Calculated properties

Within DFT-r2SCAN, Ba<sub>2</sub>NdNbO<sub>6</sub> (barium neodymium niobate) (space group #12) is found to have a m<sub>e</sub>* along b of 0.50 m0, an electron effective mass m<sub>e</sub>* at 3° from c of 0.54 m0 and an effective mass of electrons at an angle of 3° to the normal of the (100) plane of 5.8 m0.
Within DFT-r2SCAN, Mg2(O2)F5 (space group Cmmm) is found to have an electron m* (∥ a) of 2.9 m0 and a m<sub>e</sub>* along b of 18 m0.
Within r2SCAN+U, MnMoF6 (space group P-1) is found to have an effective electron mass m*<sub>e</sub> (∥ [1−1−1]) of 9.1 m0.
Within r2SCAN+U, hausmannite (trimanganese tetraoxide) is found to have an effective mass of electrons in the (001) plane of 1.0 m0 and an electron effective mass m<sub>e</sub>* along the c direction of 6.5 m0.
MgNb<sub>2</sub>Co<sub>3</sub>Bi<sub>3</sub> (space group #9) was studied in DFT-r2SCAN, where its electron m* at 7° relative to [101] equals 1.2 m0, its m<sub>e</sub>* along b equals 1.2 m0 and its electron m* at 7° relative to [10−1] equals 3.3 m0.
Within r2SCAN+rVV10, SnGeOF<sub>2</sub> (space group #12) is found to have a m<sub>e</sub>* along b of 0.87 m0, an electron effective mass m<sub>e</sub>* at 18° from c of 0.98 m0 and an effective mass of electrons at an angle of 18° to the normal of the (100) plane of 3.4 m0.
Within DFT-r2SCAN, SrCu<sub>2</sub>(BO<sub>3</sub>)<sub>2</sub> (SCBO) (space group #140) is found to have an effective mass of electrons in the (001) plane of 1.6 m0 and an electron effective mass m<sub>e</sub>* along the c direction of 18 m0.
Within r2SCAN+U, Pb<sub>2</sub>VF<sub>8</sub> (space group #12) is found to have an electron effective mass m<sub>e</sub>* along the c direction of 15 m0.
Bi<sub>2</sub>ZnO<sub>4</sub> (space group #12) was studied in r2SCAN+rVV10, where its m<sub>e</sub>* along b equals 0.34 m0, its electron effective mass at 14° from the a axis equals 0.52 m0 and its effective electron mass at 14° to the ab-plane normal equals 1.1 m0.
Na2PtCl2F4 (space group C2/m) was studied in DFT-r2SCAN, where its m<sub>e</sub>* along b equals 3.3 m0, its electron effective mass m<sub>e</sub>* at 14° from c equals 17 m0 and its effective mass of electrons at an angle of 14° to the normal of the (100) plane equals 37 m0.
NaP (space group P212121) was studied in DFT-r2SCAN, where its electron m* (∥ a) equals 0.26 m0, its electron effective mass m<sub>e</sub>* along the c direction equals 0.60 m0 and its m<sub>e</sub>* along b equals 1.8 m0.
Within DFT-r2SCAN, Rb<sub>3</sub>LiPb<sub>4</sub> (space group #63) is found to have a m<sub>e</sub>* along b of 0.25 m0, an electron m* (∥ a) of 0.27 m0 and an electron effective mass m<sub>e</sub>* along the c direction of 0.47 m0.